{"formula": "Lu4O5", "sg": "C2/m, no. 12", "xc": "r²SCAN", "volume [Å³/atom]": 14.7}
{"formula": "Ni(OH)F", "sg": "R3m, no. 160", "xc": "r2SCAN+U+rVV10", "volume [Å³/atom]": 9.6}
{"formula": "Hf3Fe6H8", "sg": "I41/a", "case": "double counting: fixed, bands: r2scan, kelvin: 600", "xc": "r2SCAN+DMFT at 600 K with a fixed double counting, paramagnetic", "paramagnet's gap by DMFT [eV]": 0.0, "paramagnet's largest lasting local moment along one axis by DMFT [μB]": 1.28, "largest instantaneous local moment along one axis by DMFT [μB]": 2.15}
{"formula": "ScIrO4", "sg": "P2_1/c, no. 14", "xc": "r²SCAN", "lead of the best altermagnetic order over the best other [meV per magnetic atom]": -79.1}